With transition-state theory with Eckart tunneling on r2SCAN-D4//ωB97X-D3(BJ), we obtain for MoOCl$_4$ + HCOOH → Mo(HCOO)(OH)Cl$_4$ (addition, gas phase) (remark: not checked against measurements; may be far slower at low pressure) a log10 of the rate constant in cm³ molecule⁻¹ s⁻¹ (100 °C, high-pressure limit) of -25.0, a log10 of the rate constant in cm³ molecule⁻¹ s⁻¹ (200 °C, high-pressure limit) of -22.8, a log10 of the rate constant in cm³ molecule⁻¹ s⁻¹ (300 °C, high-pressure limit) of -21.3 and a log10 of the rate constant in cm³ molecule⁻¹ s⁻¹ (400 °C, high-pressure limit) of -20.2.
Calculations on the gas-phase reaction Cu(Me-amd) + O → Cu(CH$_3$NC(CH$_2$)NCH$_3$) + OH (Me-amd: N,N'-dimethylacetamidinate) with transition-state theory with Eckart tunneling on PBE0-D3(BJ)//ωB97X-D3(BJ) (remark: not checked against measurements; in ωB97M-V at 300 °C it's limited by collisions, so only an upper bound; overstated, as the saddle lies below the reactants; the pair may be trapped as a complex) yield a log10 of the rate constant in cm³ molecule⁻¹ s⁻¹ (100 °C, high-pressure limit) of -9.2, a log10 of the rate constant in cm³ molecule⁻¹ s⁻¹ (200 °C, high-pressure limit) of -9.2, a log10 of the rate constant in cm³ molecule⁻¹ s⁻¹ (300 °C, high-pressure limit) of -9.1 and a log10 of the rate constant in cm³ molecule⁻¹ s⁻¹ (400 °C, high-pressure limit) of -9.1.
With transition-state theory with Eckart tunneling on r2SCAN-D4//ωB97X-D3(BJ), we obtain for B(CH$_3$)$_3$ + SiCl(CH$_3$)$_3$ → BCl(CH$_3$)$_2$ + Si(CH$_3$)$_4$ (gas-phase ligand exchange) (remark: not checked against measurements) a log10 of the rate constant in cm³ molecule⁻¹ s⁻¹ (100 °C, high-pressure limit) of -41.4, a log10 of the rate constant in cm³ molecule⁻¹ s⁻¹ (200 °C, high-pressure limit) of -36.0, a log10 of the rate constant in cm³ molecule⁻¹ s⁻¹ (300 °C, high-pressure limit) of -32.4 and a log10 of the rate constant in cm³ molecule⁻¹ s⁻¹ (400 °C, high-pressure limit) of -29.8.
Calculations on Al(CH$_3$)$_2$Cl + BCl$_3$ → Al(CH$_3$)Cl$_2$ + BCl$_2$CH$_3$ (gas-phase ligand exchange) with transition-state theory with Eckart tunneling on ωB97M-V//ωB97X-D3(BJ) (remark: not checked against measurements) yield a log10 of the rate constant in cm³ molecule⁻¹ s⁻¹ (100 °C, high-pressure limit) of -17.1, a log10 of the rate constant in cm³ molecule⁻¹ s⁻¹ (200 °C, high-pressure limit) of -16.6, a log10 of the rate constant in cm³ molecule⁻¹ s⁻¹ (300 °C, high-pressure limit) of -16.3 and a log10 of the rate constant in cm³ molecule⁻¹ s⁻¹ (400 °C, high-pressure limit) of -16.0.
With transition-state theory with Eckart tunneling on CCSD(T)//ωB97X-D3(BJ), we obtain for the protolytic ligand substitution of Ti(CH$_3$)Cl$_3$(g) with HN(CH$_3$)$_2$(g) that produces Ti(N(CH$_3$)$_2$)(CH$_3$)Cl$_2$(g) and releases HCl(g) (remark: the same calculation in ωB97M-V missed its lab check on rates; its basis overbinds saddles with such heavy atoms, so the barrier is probably too low) a log10 of the rate constant in cm³ molecule⁻¹ s⁻¹ (100 °C, high-pressure limit) of -21.3, a log10 of the rate constant in cm³ molecule⁻¹ s⁻¹ (200 °C, high-pressure limit) of -19.8, a log10 of the rate constant in cm³ molecule⁻¹ s⁻¹ (300 °C, high-pressure limit) of -18.8 and a log10 of the rate constant in cm³ molecule⁻¹ s⁻¹ (400 °C, high-pressure limit) of -18.0.
With transition-state theory with Eckart tunneling on r2SCAN-D4//ωB97X-D3(BJ), we obtain for MoBr$_4$ + SiH$_2$Cl$_2$ → MoHBr$_3$ + SiHBrCl$_2$ (gas-phase ligand exchange) (remark: not checked against measurements; part of the path wasn't followed, so the barrier may be higher) a log10 of the rate constant in cm³ molecule⁻¹ s⁻¹ (100 °C, high-pressure limit) of -27.5, a log10 of the rate constant in cm³ molecule⁻¹ s⁻¹ (200 °C, high-pressure limit) of -24.8, a log10 of the rate constant in cm³ molecule⁻¹ s⁻¹ (300 °C, high-pressure limit) of -23.0 and a log10 of the rate constant in cm³ molecule⁻¹ s⁻¹ (400 °C, high-pressure limit) of -21.7.
With transition-state theory with Eckart tunneling on r2SCAN-D4//ωB97X-D3(BJ), we obtain for the protonolysis reaction TiBr$_2$I$_2$(g) + HI(g) → TiBrI$_3$(g) + HBr(g) (remark: the same calculation in ωB97M-V missed its lab check on rates) a log10 of the rate constant in cm³ molecule⁻¹ s⁻¹ (100 °C, high-pressure limit) of -20.7, a log10 of the rate constant in cm³ molecule⁻¹ s⁻¹ (200 °C, high-pressure limit) of -19.1, a log10 of the rate constant in cm³ molecule⁻¹ s⁻¹ (300 °C, high-pressure limit) of -18.0 and a log10 of the rate constant in cm³ molecule⁻¹ s⁻¹ (400 °C, high-pressure limit) of -17.2.
With transition-state theory with Eckart tunneling on ωB97M-V//ωB97X-D3(BJ), we obtain for the protonolysis reaction SiH$_2$I$_2$(g) + CH$_3$CH$_2$OH(g) → SiH$_2$IOCH$_2$CH$_3$(g) + HI(g) (remark: this method missed its lab check on rates) a log10 of the rate constant in cm³ molecule⁻¹ s⁻¹ (100 °C, high-pressure limit) of -18.0, a log10 of the rate constant in cm³ molecule⁻¹ s⁻¹ (200 °C, high-pressure limit) of -17.4, a log10 of the rate constant in cm³ molecule⁻¹ s⁻¹ (300 °C, high-pressure limit) of -16.9 and a log10 of the rate constant in cm³ molecule⁻¹ s⁻¹ (400 °C, high-pressure limit) of -16.6.
Calculations on the gas-phase oxidative addition NbCp(CO)3 + SiH2Cl2 → Nb(SiH2Cl)CpCl(CO)3 with transition-state theory with Eckart tunneling on ωB97M-V//ωB97X-D3(BJ) (remark: this method missed its lab check on rates; part of the path wasn't followed, so the barrier may be higher; overstated, as the saddle lies below the reactants; may be far slower at low pressure) yield a log10 of the rate constant in cm³ molecule⁻¹ s⁻¹ (100 °C, high-pressure limit) of -14.0, a log10 of the rate constant in cm³ molecule⁻¹ s⁻¹ (200 °C, high-pressure limit) of -14.4, a log10 of the rate constant in cm³ molecule⁻¹ s⁻¹ (300 °C, high-pressure limit) of -14.6 and a log10 of the rate constant in cm³ molecule⁻¹ s⁻¹ (400 °C, high-pressure limit) of -14.8.
Calculations on the protonolysis reaction InCl$_2$I(g) + HI(g) → InClI$_2$(g) + HCl(g) with transition-state theory with Eckart tunneling on ωB97M-V//ωB97X-D3(BJ) (remark: this method missed its lab check on rates; overstated, as the saddle lies below the reactants) yield a log10 of the rate constant in cm³ molecule⁻¹ s⁻¹ (100 °C, high-pressure limit) of -12.6, a log10 of the rate constant in cm³ molecule⁻¹ s⁻¹ (200 °C, high-pressure limit) of -12.7, a log10 of the rate constant in cm³ molecule⁻¹ s⁻¹ (300 °C, high-pressure limit) of -12.8 and a log10 of the rate constant in cm³ molecule⁻¹ s⁻¹ (400 °C, high-pressure limit) of -12.8.
With transition-state theory with Eckart tunneling on ωB97M-V//ωB97X-D3(BJ), we obtain for Ta(CH$_3$)$_3$Cl$_2$ + Ga(CH$_3$)$_3$ → Ta(CH$_3$)$_4$Cl + Ga(CH$_3$)$_2$Cl (gas-phase ligand exchange) (remark: not checked against measurements; a lower saddle may exist) a log10 of the rate constant in cm³ molecule⁻¹ s⁻¹ (100 °C, high-pressure limit) of -17.2, a log10 of the rate constant in cm³ molecule⁻¹ s⁻¹ (200 °C, high-pressure limit) of -16.8, a log10 of the rate constant in cm³ molecule⁻¹ s⁻¹ (300 °C, high-pressure limit) of -16.5 and a log10 of the rate constant in cm³ molecule⁻¹ s⁻¹ (400 °C, high-pressure limit) of -16.2.
Calculations on the protonolysis reaction MoO$_2$(CH$_3$O)Br(g) + CH$_3$OH(g) → MoO$_2$(CH$_3$O)$_2$(g) + HBr(g) with transition-state theory with Eckart tunneling on ωB97M-V//ωB97X-D3(BJ) (remark: this method missed its lab check on rates) yield a log10 of the rate constant in cm³ molecule⁻¹ s⁻¹ (100 °C, high-pressure limit) of -18.8, a log10 of the rate constant in cm³ molecule⁻¹ s⁻¹ (200 °C, high-pressure limit) of -18.0, a log10 of the rate constant in cm³ molecule⁻¹ s⁻¹ (300 °C, high-pressure limit) of -17.4 and a log10 of the rate constant in cm³ molecule⁻¹ s⁻¹ (400 °C, high-pressure limit) of -17.0.
With transition-state theory with Eckart tunneling on PBE0-D3(BJ)//ωB97X-D3(BJ), we obtain for the gas-phase addition WO2Cl2 + GeH4 → W(GeH3O)(OH)Cl2 (remark: not checked against measurements; needs a change of spin, so may be far slower; may be far slower at low pressure; a path in another spin may be far faster; strong spin-orbit coupling is left out) a log10 of the rate constant in cm³ molecule⁻¹ s⁻¹ (100 °C, singlet path, high-pressure limit) of -41.1, a log10 of the rate constant in cm³ molecule⁻¹ s⁻¹ (200 °C, singlet path, high-pressure limit) of -35.3, a log10 of the rate constant in cm³ molecule⁻¹ s⁻¹ (300 °C, singlet path, high-pressure limit) of -31.4 and a log10 of the rate constant in cm³ molecule⁻¹ s⁻¹ (400 °C, singlet path, high-pressure limit) of -28.7.
Calculations on the gas-phase Rh(hfac)(CO) + CH$_3$CH$_2$I oxidative addition yielding Rh(C$_2$H$_5$)(hfac)I(CO) (hfac: hexafluoroacetylacetonate) with transition-state theory with Eckart tunneling on PW6B95-D3(BJ)//ωB97X-D3(BJ) (remark: the same calculation in ωB97M-V missed its lab check on rates; overstated, as the saddle lies below the reactants; may be far slower at low pressure; backside and radical paths weren't searched) yield a log10 of the rate constant in cm³ molecule⁻¹ s⁻¹ (100 °C, high-pressure limit) of -9.9, a log10 of the rate constant in cm³ molecule⁻¹ s⁻¹ (200 °C, high-pressure limit) of -10.9, a log10 of the rate constant in cm³ molecule⁻¹ s⁻¹ (300 °C, high-pressure limit) of -11.7 and a log10 of the rate constant in cm³ molecule⁻¹ s⁻¹ (400 °C, high-pressure limit) of -12.2.
With transition-state theory with Eckart tunneling on r2SCAN-D4//ωB97X-D3(BJ), we obtain for the protonolysis reaction Ta(CH$_3$)(NH$_2$)$_2$Cl$_2$(g) + NH$_3$(g) → Ta(NH$_2$)$_3$Cl$_2$(g) + CH$_4$(g) (remark: the same calculation in ωB97M-V missed its lab check on rates) a log10 of the rate constant in cm³ molecule⁻¹ s⁻¹ (100 °C, high-pressure limit) of -18.4, a log10 of the rate constant in cm³ molecule⁻¹ s⁻¹ (200 °C, high-pressure limit) of -17.6, a log10 of the rate constant in cm³ molecule⁻¹ s⁻¹ (300 °C, high-pressure limit) of -17.1 and a log10 of the rate constant in cm³ molecule⁻¹ s⁻¹ (400 °C, high-pressure limit) of -16.7.
With transition-state theory with Eckart tunneling on PBE0-D3(BJ)//ωB97X-D3(BJ), we obtain for the gas-phase protolysis W(NH2)3Cl2 + NH3 → W(NH2)4Cl + HCl (remark: the same calculation in ωB97M-V missed its lab check on rates; strong spin-orbit coupling is left out) a log10 of the rate constant in cm³ molecule⁻¹ s⁻¹ (100 °C, high-pressure limit) of -17.3, a log10 of the rate constant in cm³ molecule⁻¹ s⁻¹ (200 °C, high-pressure limit) of -15.9, a log10 of the rate constant in cm³ molecule⁻¹ s⁻¹ (300 °C, high-pressure limit) of -15.4 and a log10 of the rate constant in cm³ molecule⁻¹ s⁻¹ (400 °C, high-pressure limit) of -15.0.